Simulation summary

An ordered monolayer of the thiol C6HF5S (R-SH → RS* + H*, R = pentafluorophenyl, H* on a surface anion) on bare GaN(10-10) (2.43 molecules per nm², 2 per cell) was studied in optB88-vdW on rev-vdW-DF2 geometries (remark: this kind of calculation missed its lab check; such changes were mostly too negative), where its vacuum level shift ΔE_vac on coating, excluding band bending equals 0.41 eV.
An ordered monolayer of the amine C8H19N (R-NH2 → RNH2*, R = octyl) on bare monoclinic ZrO2(001) (2.48 molecules per nm², 2 per cell) was studied in rev-vdW-DF2 (remark: this kind of calculation missed its lab check; such changes were mostly too negative; the surface may rebuild to a lower form; includes a rearrangement of the surface), where its vacuum level shift ΔE_vac on coating, excluding band bending equals -1.59 eV.
An ordered monolayer of the aminosilane C8H21NSi (O-H* + R-SiMe2(NMe2) → O-SiMe2R* + HNMe2, R = butyl) on hydroxylated rutile SnO2(110), with 4.7 terminal OH and 4.7 bridging OH per nm² (2.33 × 10¹⁴ molecules/cm², 1 per cell) was studied in rev-vdW-DF2 (remark: this kind of calculation missed its lab check; sensitive to the slab's thickness; such changes were mostly too negative), where its vacuum level shift ΔE_vac on coating, excluding band bending equals -0.18 eV.